Computed values

Ge2Se3S in C2 | r²SCAN+rVV10 | mass density 4.39 g/cm3 | formation energy with respect to competing phases -1 meV/atom | cohesive energy 3.53 eV per atom
Ti2MnOs3 in P-3m1 | DFT (r2SCAN) | mass density 13.98 g/cm3 | cohesive energy 6.67 eV per atom | N(EF) 0.424 per eV per atom
Li2FeO3 (lithium iron oxide) in C2/m, #12 | r²SCAN+U | mass density 3.84 g/cm3 | formation energy with respect to competing phases 8 meV/atom
CsNaLi6Si8O20 in P1, #1, spin polarization neglected | r²SCAN+rVV10 | mass density 2.58 g/cm3 | cohesive energy 5.79 eV per atom
HfCo4B4 (hafnium cobalt boride) in I4_1/acd, #142 | DFT (r2SCAN) | mass density 9.20 g/cm3 | formation energy with respect to competing phases 65 meV/atom | cohesive energy 5.98 eV per atom | N(EF) 0.31 per eV per atom
Nb2WRe5N12 in P321, no spin | DFT (r2SCAN) | mass density 10.83 g/cm3 | cohesive energy 6.18 eV per atom | N(EF) 0.864 per eV per atom
TlAgMgHgSe4 in I-4, #82 | DFT (r2SCAN) | mass density 6.20 g/cm3 | formation energy with respect to competing phases 19 meV/atom | cohesive energy 2.70 eV per atom
CsCa8Ga9Ta2WSi6O42 in C2 | r²SCANh | mass density 4.72 g/cm3
Zn4Re2Te3O20 in P-3, #147 | r²SCAN+rVV10 | mass density 6.16 g/cm3 | formation energy with respect to competing phases 67 meV/atom | cohesive energy 4.42 eV per atom
MnFe2Sb2(PO4)5(SO4) in P1, #1 | r²SCAN+U | mass density 3.67 g/cm3 | formation energy with respect to competing phases 34 meV/atom
SrMgPI in P3m1, #156 | DFT (r2SCAN) | mass density 3.62 g/cm3 | formation energy with respect to competing phases 118 meV/atom | cohesive energy 3.37 eV per atom
KNaLa2V2O8 in P2_1/m, #11 | DFT (r2SCAN) | mass density 4.55 g/cm3 | formation energy with respect to competing phases 99 meV/atom | cohesive energy 5.89 eV per atom